Within hybrid DFT (HSE06), hafnium on the magnesium site in rutile MgF<sub>2</sub> is found to have a d<sub>NN</sub>(Hf–F) at q = +2 of 1.99 Å, a Hf off-site displacement, q = +2 of 0.01 Å, a d<sub>NN</sub>(Hf–F) at q = +1 of 2.03 Å, a Hf off-site displacement, q = +1 of 0.01 Å, a d<sub>NN</sub>(Hf–F) at q = 0 of 2.11 Å and a Hf off-site displacement, q = 0 of 0.13 Å.